Computed values

- TiO2 in the rutile structure with Al on 2 of the Ti sites and 1 O site left vacant in 8 formula units, lowest-energy config. found, (101) film, ε_biaxial = +2%, SG P1, ideal rutile a, b, c axes: r2SCAN+rVV10 (remark: not checked against measurements) lattice constant a 4.588 Å, lattice constant b 4.625 Å, lattice constant c 2.940 Å, volume per formula unit 31.17 Å³, largest deviation of a cell angle from 90° 1.8 degrees
- SiO2 model cluster Si(OH)3-OSiH3 at the second transition state of its silicon–oxygen bond scission by HF in aqueous medium, 1 further explicit water, etchant at 1 mol/L, associative path; at this point: 2 H transfers: B3LYP-D4/C-PCM Si-O distance (bond to the leaving group) 1.759 Å, magnitude of the imaginary frequency 190 cm-1
- amorphous indium-gallium oxide (1:5 In:Ga), O atom (bonded to 2 In and 1 Ga; 2.46 Å from the defect) at interstitial H (charge +1; as a hydroxyl; nearest metals Ga at 2.3 Å, Ga at 2.4 Å, Ga at 2.5 Å, In at 3.1 Å and In at 3.2 Å): LAK on r2SCAN geometries (remark: such values missed their lab check; a learned potential made the glass) quadrupole coupling C_Q of ¹⁷O 4.66 MHz
- AlI(ads) on NiAl(110) with Al/Ni termination: RPBE//rev-vdW-DF2 (remark: the same calculation in rev-vdW-DF2 missed its lab check) adsorption energy (negative if bound) -2.05 eV, formation energy (against Al(s), HI(g) and H2(g)) -1.65 eV
- amorphous SiO2 after drying, with exposed, strained Si and a free OH coverage of 1.4 per nm², reaction Hf(NMe2)4 → HfC4H12N2* + C2H6N* + C2H6N* (Hf(NMe2)4 = tetrakis(dimethylamido)hafnium) at a full inhibitor layer of butanethiol (bound by BuSH → C4H9S* + H*; 0.7 per nm²), 1.45 nm² periodic slab, gas held at 10 Pa: transition-state theory on ωB97M-V//r2SCAN+rVV10 (remark: not checked against measurements; an unconfirmed saddle; one patch of a glass that a learned potential made; the product can fall back, so it assumes a further step that takes 1 s; the slab has a lower form; with estimated vibrations) log10 of the net rate per site in s⁻¹, ignoring competing reactions (150 °C) 0.1, log10 of the net rate per site in s⁻¹, ignoring competing reactions (250 °C) -0.2, log10 of the net rate per site in s⁻¹, ignoring competing reactions (350 °C) -3.1
- GaN (P63mc), wurtzite structure, under a constant hydrostatic pressure of 4 GPa, in tension along [0001], other stresses relaxed, stress and strain counted from the hydrostatic state: RPBE true tensile stress (at 13.8% tensile strain) 30.9 GPa, true tensile stress (at 15% tensile strain) 30.8 GPa, true tensile stress (at 15.6% tensile strain) 29.9 GPa, true tensile stress (at 16.2% tensile strain) 29.1 GPa, true tensile stress (at 17.5% tensile strain) 26.4 GPa
- N on O's site in amorphous In-Ga-Zn oxide (In:Ga:Zn = 1:4:1), charge 0, with N bonded to Ga at 1.85 Å, Ga at 2.06 Å, Ga at 2.09 Å, In at 2.51 Å: DFT (r2SCAN) (remark: a learned potential made the glass) Bader charge of that N -1.22 e
- clean (111) surface of copper, reaction Ru(tmm)(CO)3 → Ru(tmm)(CO)2* + CO* (Ru(tmm)(CO)3 = tricarbonyl(trimethylenemethane)ruthenium) at a full inhibitor layer of hexanethiol (bound by HexSH → C6H13S* + ½ H2; 6.1 per nm²), surface cell area 1.48 nm²: rev-vdW-DF2//r2SCAN+rVV10 (remark: not checked against measurements; a surface atom is drawn up, over an unknown barrier; from a constrained structure, not a true saddle) transition-state energy (relative to the separated reactants) 8.62 eV, activation barrier (from the adsorbed state) 8.85 eV, shift of the transition-state energy by the inhibitor (inhibited less uninhibited surface, each at its best site) 8.69 eV
- gas-phase reaction SiF4 + NH3 → SiF3(NH2) + HF: PBE0-D3(BJ) reaction enthalpy at 298 K 59.8 kJ/mol, reaction entropy at 298 K and 1 bar 23 J/(mol K)
- the aqueous reaction H3PO4 + SiH(OH)2(NHSiH3) → SiH3(NH2) + P(O)(OH)2(OSiH(OH)2), undissociated molecules at 1 mol/L in pure water, no explicit solvent: ωB97M-V/SMD//B3LYP-D4 (remark: checked against only a few measurements) Gibbs energy of reaction at 25 °C -30.3 kJ/mol, electronic energy of reaction -35.1 kJ/mol
- gaseous Sn(iPrCp)2: PBE0-D3(BJ) shortest Sn-C distance (centre to ligand) 2.568 Å, longest Sn-C distance (centre to ligand) 2.844 Å, intrinsic atomic orbital charge on the central Sn 0.74 e, Bader charge on the central Sn 1.01 e
- P-doped wurtzite Al0.67Sc0.33N (4.17% anion substitution), fully relaxed, single Al32Sc16P2N46 SQS: DFT-LDA static permittivity perpendicular to c (at fixed strain) 10.30, static permittivity along c (at fixed strain) 13.65
- two-atom system of uncharged Li and O in free space, interaction energy as a fraction of the bare internuclear repulsion, lowest state identified: scalar-relativistic r2SCAN (remark: not checked against measurements) screening function (0.25 Å apart) 0.287, screening function (0.3 Å apart) 0.225, screening function (0.35 Å apart) 0.178, screening function (0.4 Å apart) 0.142, screening function (0.45 Å apart) 0.115, screening function (0.5 Å apart) 0.0956
- the gas-phase dissociation SiH(NH2)⁻ → SiH⁻ + NH2: ωB97M-V//ωB97X-D3(BJ) (remark: not checked against measurements; more diffuse functions might bind the anion more; the ion is at best metastable) dissociation energy at 0 K 3.29 eV
- non-crystalline In–Ga–Zn oxide with [In]:[Ga]:[Zn] = 2:2:1, O atom (bonded to 1 In, 1 Ga and 2 Zn; 3.39 Å from the defect) at interstitial H (charge +1; as a hydroxyl; nearest metals Ga at 2.3 Å, Ga at 2.4 Å, Ga at 2.6 Å, Zn at 2.7 Å and In at 2.7 Å): DFT (r2SCAN) (remark: such values missed their lab check; a learned potential made the glass) quadrupole coupling C_Q of ¹⁷O -2.95 MHz, field-gradient asymmetry η 0.31
- Pd2Nb (Immm), r2SCAN-relaxed structure, a < b < c: hybrid DFT (HSE06) mean Fermi velocity 7.31 ×10⁵ m/s
- bare Rh(111), C atom (bonded to 3 H and C) of intact adsorbed BuSH, coverage 1.01 per nm²: PBEsol ΔSCF on r2SCAN+rVV10 geometries (remark: not checked against measurements; at best metastable, as a reacted form is lower) core-level C 1s binding-energy shift (relative to C bonded to 3 H and C in gaseous BuSH, after adding the adsorbate-free surface's work function) -1.13 eV
- amorphous InGaZnO4, O atom (neighbours In at 2.02 Å (which has 4 O), In at 2.10 Å (6 O), In at 2.24 Å (4 O); 3.09 Å from the defect) at an O vacancy holding one H (charge 0; as H on metal; the missing O was bonded to 1 In, 1 Ga and 1 Zn; nearest metals Ga at 1.6 Å, In at 1.8 Å, Ga at 2.6 Å, Ga at 3.5 Å and Ga at 3.6 Å): HSE06 on r2SCAN geometries (remark: not checked against measurements; a learned potential made the glass; the structure isn't a minimum in HSE06; this form is never the stable one in HSE06) isotropic ¹⁷O hyperfine coupling -61.9 MHz, principal ¹⁷O hyperfine value (smallest in size) -51.0 MHz, principal ¹⁷O hyperfine value (middle in size) -51.3 MHz, principal ¹⁷O hyperfine value (largest in size) -83.5 MHz
- sinoite (Si2N2O), point defect Ti_{Si}, charge -2, spin 1, about C1 symmetry, nucleus: O with 1 Si at 1.57 Å and 1 Ti at 1.91 Å, 1.91 Å from the atom with the most spin: hybrid DFT (HSE06) (remark: this charge is never the stable one; the ground state is unsure) principal ¹⁷O hyperfine value (smallest in size) 3.84 MHz, principal ¹⁷O hyperfine value (middle in size) 4.62 MHz, principal ¹⁷O hyperfine value (largest in size) 5.69 MHz, core-polarization part of the isotropic ¹⁷O hyperfine coupling -0.31 MHz
- MgIr3Si7 (R-3c), r2SCAN structure: r2SCAN + spin-orbit coupling product ρλ of resistivity and mean free path (constant mean free path, along a) 27.5 ×10⁻¹⁶ Ω m², product ρλ of resistivity and mean free path (constant mean free path, along c) 30.1 ×10⁻¹⁶ Ω m², product ρλ of resistivity and mean free path (constant mean free path, from the conductivity's mean over directions) 28.3 ×10⁻¹⁶ Ω m²
- non-crystalline In–Ga–Zn oxide with [In]:[Ga]:[Zn] = 4:2:3, In atom (bonded to 6 O; 3.64 Å from the defect) at interstitial H (charge -1; as H on metal; nearest metals In at 1.8 Å, In at 2.0 Å, Ga at 2.8 Å, Zn at 3.3 Å and Zn at 3.4 Å): DFT (r2SCAN) (remark: such values missed their lab check, which had only other elements; a learned potential made the glass; usually not the lowest form at this charge; includes a lasting rearrangement of the glass; the sign means little, as η is near 1) quadrupole coupling C_Q of ¹¹⁵In 135 MHz, field-gradient asymmetry η 0.96
- the reaction AlFI3* → AlI3* + F* on Al/Rh-terminated RhAl(110): r2SCAN+rVV10//rev-vdW-DF2 (remark: the same calculation in rev-vdW-DF2 missed its lab check; an adsorbate has partly split; only an estimate, as no saddle converged; further bonds break past the saddle) activation barrier from the adsorbed reactant 1.36 eV
- gas-phase reaction AlH(CH3)2 → Al(CH2)(CH3) + H2: optB88-vdW//PBE0-D3(BJ) (remark: the same calculation in ωB97M-V missed its lab check on main-group barriers) activation enthalpy at 298 K (one step) 261.8 kJ/mol
- MnCl2(10-14), reaction Mn(py)* + 2 Cl* → Mn vacancy + MnCl2(py)(g) (py = pyridine) at a top Mn atom (originally bonded to 5 Cl), 1.58 nm² cell: RPBE//r2SCAN+rVV10 (remark: not checked against measurements) desorption energy of the etch product 0.76 eV
- Cl-transfer step from adsorbed SiCl(CH3)3 to the Mo(110) surface, SiCl(CH3)3* → Si(CH3)3* + Cl*: optB88-vdW//rev-vdW-DF2 (remark: the same calculation in rev-vdW-DF2 missed its lab check) activation barrier from the adsorbed reactant 0.42 eV, energy of the transition state relative to the gas-phase reactant -0.34 eV
- F at an interstitial site in a-Ga2O3, E_F at the CBM, referenced to ½F2: DD-PBE0 (remark: a learned potential made the glass; not checked against measurements) standard deviation over sites of the formation energy (charge -1) 0.25 eV
- rubidium interstitial in hydrogenated SiCN glass, 39 at.% hydrogen, charge state q = +1, lowest-energy site per supercell, averaged over supercells: DFT (r2SCAN) (remark: this method missed its lab check; the glass is a bond-switching model) distance from Rb to its nearest atom 2.71 Å
- the gas-phase reaction ZnH(NEtMe) → Zn(NEtMe) + H: r2SCAN-D4//PBE0-D3(BJ) bond dissociation enthalpy at 298 K 333.6 kJ/mol
- β-Si3N4 (P63/m), Al on Si's site next to a vacancy of N, charge +1, spin 1/2, on the N site with 3 Si at a mean 1.73 Å, about Cs symmetry, nucleus: N with 3 Si at 1.69 to 1.76 Å, 1.69 Å from the atom with the most spin, mean of 2 alike, the lower in isotropic coupling's size of 2 such: hybrid DFT (HSE06) (remark: this charge is never the stable one) principal ¹⁴N hyperfine value (smallest in size) 3.98 MHz, principal ¹⁴N hyperfine value (middle in size) 4.04 MHz, principal ¹⁴N hyperfine value (largest in size) 8.37 MHz, core-polarization part of the isotropic ¹⁴N hyperfine coupling -1.23 MHz
- La- and F-doped o-HfO2 (Pca2₁), La on 3.12% of cation sites and F on 1.56% of anion sites, fully relaxed, one Hf31LaO63F special quasirandom structure (SQS), single-domain, x_1 along the long axis and x_3 along P, with P referenced to fluorite: r2SCAN+rVV10 (remark: not checked against measurements) piezoelectric constant d33 -2.4 pm/V, piezoelectric constant d31 -2.6 pm/V, piezoelectric constant d32 -1.7 pm/V, piezoelectric constant d15 -2.3 pm/V, piezoelectric constant d24 6.6 pm/V, piezoelectric constant d33,f of a clamped film (along c) -3.72 pm/V
- non-crystalline In–Ga–Zn oxide with [In]:[Ga]:[Zn] = 1:2:1, O atom (bonded to 1 In, 1 Ga and 1 Zn; 3.68 Å from the defect) at an O vacancy (charge 0; the missing O was bonded to 1 In and 2 Ga; nearest metals In at 1.6 Å, Ga at 1.7 Å, Ga at 2.1 Å, Ga at 3.5 Å and Ga at 3.7 Å): DFT (r2SCAN) (remark: such values missed their lab check; a learned potential made the glass; the sign means little, as η is near 1) quadrupole coupling C_Q of ¹⁷O -3.97 MHz, field-gradient asymmetry η 0.96
- gaseous AlF(OH)2⁻, doublet, anion of: fluorodihydroxoaluminium: ωB97X-D3(BJ) Al-F distance 1.706 Å, shortest Al-O distance (center to ligand) 1.759 Å, longest Al-O distance (center to ligand) 1.766 Å, smallest F-Al-O angle 108 degrees, largest F-Al-O angle 114 degrees, O-Al-O angle 110 degrees